Calculated properties

Q: What does r2SCAN+rVV10 give for a (112̄3)-oriented surface of CdIn₄P₄Se [R3m] (remark: may be polar)?
A: The surface energy σ is 0.9 J/m^2.

Q: What does r2SCAN give for a (001)-oriented surface of Y₃FeGe₃ [C2/m]?
A: The surface energy σ is 1.1 J/m^2.

Q: What does PBEsol give for a (001)-oriented surface of ZrVGe [I4/mmm]?
A: The surface energy σ is 1.9 J/m^2.

Q: What does r2SCAN give for the (1-10) surface of Gd8Al7SbO24 [P-1]?
A: The surface energy σ is 1.1 J/m^2.

Q: What does r2SCAN give for a (111)-oriented surface of Cu₂ZnSiTe₂S₂ [Fmm2] (remark: may be polar)?
A: The surface energy σ is 0.6 J/m^2.

Task: estimate the r2SCAN+rVV10 result for a (001)-oriented surface of BaZrTe₃ [Pnma].
Answer: surface energy σ 0.5 J/m^2

Task: estimate the r2SCAN+U result for a (100)-oriented surface of Mg₄Mn₅Te₃O₁₈ [P1̄] (remark: may be polar).
Answer: surface energy σ 1.1 J/m^2

Q: What does r2SCAN give for a (221)-oriented surface of CaCoO₂ [Cmcm]?
A: The surface energy σ is 0.8 J/m^2.

Task: estimate the r2SCAN+U result for a (201)-oriented surface of Ni₂GaO₂(BO₃) [Pbam] (remark: may be polar).
Answer: surface energy σ 1.3 J/m^2

Q: What does r2SCAN+rVV10 give for the (101) surface of AgZn2InPo4 [I-42m]?
A: The surface energy σ is 0.4 J/m^2.

Task: estimate the r2SCAN+rVV10 result for a (101)-oriented surface of Ag₂BeGeSe₄ [I4̄2m] (remark: perhaps lowered by a distortion).
Answer: surface energy σ 0.5 J/m^2

Task: estimate the r2SCAN+rVV10 result for a (110)-oriented surface of AlHf₃N₄ [Pm3̄m].
Answer: surface energy σ 1.4 J/m^2

Task: estimate the r2SCAN result for the (110) surface of Cd2Nb2O7 [Fd-3m].
Answer: surface energy σ 1.4 J/m^2

Q: What does r2SCAN+rVV10 give for a (001)-oriented surface of Pb₂₃GeO₂₄ [Amm2]?
A: The surface energy σ is 0.2 J/m^2.

Task: estimate the r2SCAN result for a (011)-oriented surface of Ba₆RhAu₃ [P2₁/c].
Answer: surface energy σ 0.4 J/m^2

Task: estimate the r2SCAN result for the (10-11) surface of Li2BaPt3 [P6/mmm].
Answer: surface energy σ 1.0 J/m^2